* Si (elemental silicon), interstitial Si complexed with a substitutional Bi impurity (Si$_{i}$–Bi$_{Si}$), Cs geometry, charge q = -1: RPBE at r2SCAN's lattice (remark: further local modes may be missing) bond length Si-Si (the shortest at the defect, 64-site cell, one k-point) 2.266 Å